Simulation summary

- AlNb$_2$V$_3$ (10$\bar{1}$0) in P6$_3$/mmc, 12.7 Å thin film: DFT-r2SCAN D(E) averaged from about 0.2 eV below to about 0.2 eV above E$_F$ 1.101 states/eV per atom
- Al$_7$Ti in Fm$\bar{3}$m, neutral aluminum monovacancy (V$_\text{Al}$) (next to 10 Al and 2 Ti), Ti-rich case, periodic cell with 32 atoms: DFT-r2SCAN energy of formation 0.8 eV
- PtS$_8$Sn$_2$Ti in P2/m, neutral platinum self-interstitial (Pt$_\text{i}$), vs. pure elements, 24 atoms/cell: rVV10 energy of formation 0.5 eV
- In$_3$S$_2$SeTe in P$\bar{1}$: DFT-r2SCAN theoretical density 5.761 g/cm3, mean NN distance 2.716 Å, cell parameter a 6.816 Å, lattice parameter b 7.892 Å, unit-cell edge length c 7.979 Å, mean Se–neighbor distance (4 nearest neighbors) 2.797 Å